| Crystal | Case | Theory | Remark | Result |
|---|---|---|---|---|
| sulfur grain boundary diffusion in fcc rhodium at the Σ9 (221)[1-10] symmetric tilt GB | - | DFT-PBEsol | the same calculation in r2SCAN missed its lab check; may depend on the cell's width | activation energy difference relative to bulk diffusion, along the easiest direction -1.74 eV; activation energy in the easiest direction minus the bulk value, plus the segregation energy -3.43 eV |
| zinc- and titanium-codoped wurtzite AlN, with 8.33% and 8.33% of cation sites occupied, respectively | (0001) epitaxial film, -2% biaxial strain, alloy modeled by one Al40Zn4Ti4N48 SQS, polarization reversal of 48 formula units along the lowest path found without constraints | HSE06 on r²SCAN+rVV10 geometries | not checked against measurements | barrier height for polarization switching 85.3 meV per formula unit |
| an extra He atom in amorphous Ru50Ta50 | mean over cells, without zero-point energy | PBEsol on rescaled r²SCAN geometries | not checked against measurements; a site's energy may be too low, if the glass itself settled; a learned potential made the glass | E_sol per atom at the most stable site, He gas reference 2.64 eV |
| tetragonal (P42/nmc) phase of ZrO2 doped with Al on 12.5% of cation sites, with 3.12% of the O sites vacant for charge compensation | lattice-matched to the polar phase's (001) plane under -2% biaxial strain, own minimum-energy orientation, cation disorder from a single Zr28Al4O62 SQS | r²SCAN+rVV10 | the tetragonal cell is distorted, and is tetragonal only on average | effective coordination number of Al 4.3; d_mean(Al), bond length 1.830 angstrom; effective coordination number of Zr 6.6; d_mean(Zr), bond length 2.134 angstrom; effective coordination number of O 3.1; d_mean(O), bond length 2.082 angstrom |